1. HfScN2 in R-3m, (11-20) surface, slab thickness = 9.5 Å: DFT-HSE06 DOS near EF (about ±0.2 eV) 0.348 states/eV per atom
2. Al2CuNiLa in P4/nmm, (100) surface, slab thickness = 10.6 Å: rMS-RPBEl DOS near EF (about ±0.2 eV) 0.792 states/eV per atom
3. ZnCuTi4, (110) film, ~10 Å thick: DFT-HSE06 DOS near EF (about ±0.2 eV) 0.730 states/eV per atom
4. TiNaCs2F6 in Fm-3m, (110) surface, slab thickness = 6.2 Å: DFT (LDA) DOS near EF (about ±0.2 eV) 0.689 states/eV per atom, spin polarization near EF 99.98 %, maximum local spin moment 0.880 μ_B
5. RuCa2Si2 in C2/m, (010) surface, slab thickness = 6.4 Å: DFT-r2SCAN DOS near EF (about ±0.2 eV) 0.468 states/eV per atom
6. ZrHf2Sc3N6 in C2/m, (010) surface, slab thickness = 4.8 Å: DFT-HSE06 DOS near EF (about ±0.2 eV) 0.371 states/eV per atom
7. AgZr4 in I4/m, (101) surface, slab thickness = 10.7 Å: DFT-PBEsol DOS near EF (about ±0.2 eV) 1.247 states/eV per atom
8. Pd8SbP2 in C2/m, (100) surface, slab thickness = 10.6 Å: DFT-PBEsol (remark: doubtful: this method may have relaxed the cell to another structure than the given one) DOS near EF (about ±0.2 eV) 0.452 states/eV per atom
9. Ga3Co2Ti3 in P-62m, (10-10) surface, slab thickness = 17.1 Å: DFT-r2SCAN DOS near EF (about ±0.2 eV) 0.637 states/eV per atom
10. TaMo3C2N2 in P-6m2, (11-20) surface, 5.8 Å film: DFT-PBEsol DOS near EF (about ±0.2 eV) 0.661 states/eV per atom
11. CuSr2, (110) film, approximately 8 Å thick, with Au on the outermost Cu sites: optB88-vdW DOS near EF (about ±0.2 eV) 1.021 states/eV per atom
12. La2H5 in I41/amd, (110) surface, 3.9 Å film: DFT-PBEsol DOS near EF (about ±0.2 eV) 0.221 states/eV per atom
13. Co2La2Ge2N in C2/m, (010) surface, slab thickness = 7.9 Å: DFT-PBEsol DOS near EF (about ±0.2 eV) 0.806 states/eV per atom
14. SnPd2Ca in P63/mmc, (10-10) surface, slab thickness = 7.9 Å: DFT-HSE06 DOS near EF (about ±0.2 eV) 0.360 states/eV per atom
15. SnNi2Zr in P63/mmc, (11-20) surface, slab thickness = 10.6 Å: GAM DOS near EF (about ±0.2 eV) 0.761 states/eV per atom
16. Ti2NbC3 in P-3m1, (10-10) surface, slab thickness = 10.7 Å: DFT (LDA) DOS near EF (about ±0.2 eV) 0.310 states/eV per atom
17. Ga6NiCo5 in Cmmm, (010) surface, slab thickness = 6.0 Å: HISS DOS near EF (about ±0.2 eV) 0.229 states/eV per atom, spin polarization near EF -15.27 %, maximum local spin moment 1.841 μ_B
18. AlCu2Ag in Pmmn, (001) surface, slab thickness = 14.0 Å: DFT-r2SCAN DOS near EF (about ±0.2 eV) 0.275 states/eV per atom
19. Zn4AuCa5 in P4/mmm, (110) surface, slab thickness = 5.1 Å: r²SCAN+D3(BJ)-ATM DOS near EF (about ±0.2 eV) 0.587 states/eV per atom
20. PtCaP in P63/mmc, (11-20) surface, slab thickness = 4.0 Å: DFT-r2SCAN DOS near EF (about ±0.2 eV) 0.746 states/eV per atom
21. GaNiCoHf in F-43m, (110) surface, slab thickness = 8.5 Å: DFT-HSE06 DOS near EF (about ±0.2 eV) 0.321 states/eV per atom, spin polarization near EF -8.28 %, maximum local spin moment 1.744 μ_B
22. CuMg5 in P-62m: DFT-PBEsol DOS near EF (about ±0.2 eV) 0.283 states/eV per atom
23. InSn in I41/amd, (110) surface, 3.4 Å film: DFT-HSE06 (remark: doubtful) DOS near EF (about ±0.2 eV) 0.553 states/eV per atom
24. Al8Cu2Co3 in Cmmm, (110) surface, slab thickness = 19.6 Å: DFT-PBEsol DOS near EF (about ±0.2 eV) 0.394 states/eV per atom
25. W3Ti2 in R-3m: DFT-PBEsol DOS near EF (about ±0.2 eV) 1.123 states/eV per atom
26. AlCuNi2 in Pmmm, (110) surface, slab thickness = 6.2 Å: optPBE-vdW DOS near EF (about ±0.2 eV) 0.429 states/eV per atom
27. Pd8SbSe2 in C2/m, (100) surface, 20.9 Å film: HISS DOS near EF (about ±0.2 eV) 0.290 states/eV per atom
28. ZnPtHfMg in F-43m: DFT (LDA) DOS near EF (about ±0.2 eV) 0.465 states/eV per atom, mean carrier speed at the Fermi energy 4.314 10⁵ m/s
29. AlNiMoTa in F-43m, (110) surface, slab thickness = 10.8 Å: vdW-DF3-opt2 DOS near EF (about ±0.2 eV) 0.816 states/eV per atom
30. AuAg in P-6m2, (11-20) surface, 7.1 Å film: r²SCAN+rVV10 (remark: doubtful) DOS near EF (about ±0.2 eV) 0.350 states/eV per atom
31. fluorite-type Sn2Pt, (110) surface, slab thickness = 9.1 Å: vdW-DF3-opt1 DOS near EF (about ±0.2 eV) 0.321 states/eV per atom
32. Nb5Al in Cmmm, (010) surface, 20.4 Å film: r²SCAN+SOC DOS near EF (about ±0.2 eV) 0.957 states/eV per atom